Computed values

## Cd4TeSe3 in P-43m, temperature: 300, carriers: electrons, doping: 18
DFT (r2SCAN) results
AMSET-calculated n-type mobility at 300 K along the axis with the second-highest mobility: 581 cm2/V·s
Fröhlich scattering fraction for electrons in the impurity-free crystal at 300 K: 97 %
polar optical phonon scattering rate of electrons in the pure crystal at 300 K: 29.4 per ps
μe (AMSET, n = 10¹⁸ cm⁻³, T = 300 K): 706 cm2/V·s
electronic conductivity at 300 K for an n-type carrier density of 10¹⁸/cm³ (AMSET): 113 S/cm
n-type PF_max at 300 K (AMSET, best axis): 5.3 μW/(cm K²)